N12 predicts that a neutral barium vacancy (V_Ba) (next to 3 Br, 1 Pd and 2 Pt) in Ba4PtPdBr2 (P2/m) (32-atom supercell, referenced to the pure elements) (remark: doubtful: it includes the strain energy of another functional's geometry) has a formation energy of 1.96 eV.